Simulation summary

r2SCAN gives ZnO [P63mc] (wurtzite structure, under a constant hydrostatic pressure of 4 GPa, in tension along [0001], other stresses relaxed, stress and strain counted from the hydrostatic state) a H(ε = 1%) − H(ε = 0) in tension of 0.6 meV atom⁻¹, a H(ε = 2.5%) − H(ε = 0) in tension of 3.3 meV atom⁻¹, a H(ε = 5%) − H(ε = 0) in tension of 13.7 meV atom⁻¹, a H(ε = 7.5%) − H(ε = 0) in tension of 32.0 meV atom⁻¹, a H(ε = 10%) − H(ε = 0) in tension of 58.8 meV atom⁻¹ and a H(ε = 12.5%) − H(ε = 0) in tension of 94.2 meV atom⁻¹.
r2SCAN gives tungsten carbide (WC) [P-6m2] (WC structure, uniaxial tensile stress along [2-1-10] superimposed on a constant 2 GPa hydrostatic tension, stress and strain measured from the hydrostatically prestressed state) a H(ε = 15%) − H(ε = 0) in tension of 326.5 meV atom⁻¹, a H(ε = 17.5%) − H(ε = 0) in tension of 419.2 meV atom⁻¹, a H(ε = 20%) − H(ε = 0) in tension of 516.3 meV atom⁻¹, a H(ε = 22.5%) − H(ε = 0) in tension of 615.9 meV atom⁻¹, a H(ε = 25%) − H(ε = 0) in tension of 715.6 meV atom⁻¹ and a H(ε = 27.5%) − H(ε = 0) in tension of 813.7 meV atom⁻¹.
r2SCAN predicts that intermetallic CoAl [Pm-3m] ([111] tensile test at a constant confining pressure of 4 GPa, other stresses relaxed, stress and strain measured from the hydrostatically compressed state) (remark: run without spin, though a magnetic state lies lower at the highest stress) has a H(ε = 30%) − H(ε = 0) in tension of 536.4 meV atom⁻¹ and a H(ε = 32.5%) − H(ε = 0) in tension of 590.7 meV atom⁻¹.